Task: estimate the HSE06 hybrid DFT result for VMoN2 (space group Pnnm).
Answer: density of electronic states g(E) within roughly 0.2 eV on either side of the Fermi level 0.369 states/eV per atom

Task: estimate the AM05 result for Y3Zn2Ga (space group P-3m1, trigonal).
Answer: density of electronic states g(E) within roughly 0.2 eV on either side of the Fermi level 0.894 states/eV per atom

Task: estimate the DFT (PBEsol) result for HgSnAsSb (space group I212121, orthorhombic).
Answer: density of electronic states g(E) within roughly 0.2 eV on either side of the Fermi level 0.092 states/eV per atom, VRH shear modulus G 18.47 GPa, aggregate Young's modulus Y (VRH) 49.17 GPa, ν (Hill average) 0.331, aggregate compressional wave velocity VP 3.262 km s⁻¹ and polycrystalline shear wave velocity 1.639 km s⁻¹

Q: What does DFT-LDA give for GeTe (space group Cmc21)?
A: The density of electronic states g(E) within roughly 0.2 eV on either side of the Fermi level is 0.253 states/eV per atom and the ⟨vF⟩ is 4.433 10⁵ m/s.

Task: estimate the HSE06 hybrid DFT result for NbNi6Si (space group P-6m2, hexagonal).
Answer: density of electronic states g(E) within roughly 0.2 eV on either side of the Fermi level 0.252 states/eV per atom

Q: What does r2SCAN+rVV10 give for NiAuBi2 (space group P-3m1)?
A: The density of electronic states g(E) within roughly 0.2 eV on either side of the Fermi level is 0.456 states/eV per atom.

Q: What does DFT (PBEsol) give for Hf2RhCu3 (space group P4mm)?
A: The density of electronic states g(E) within roughly 0.2 eV on either side of the Fermi level is 0.508 states/eV per atom.

Task: estimate the rSCAN result for beta-MoGe2 (space group I4/mmm) (-3.6% uniaxial strain along [100], other dimensions held).
Answer: density of electronic states g(E) within roughly 0.2 eV on either side of the Fermi level 0.198 states/eV per atom, ⟨vF⟩ 4.166 10⁵ m/s, strain-induced change in total energy 22.26 meV/atom and uniaxial stress σ (positive in tension) -13.51 GPa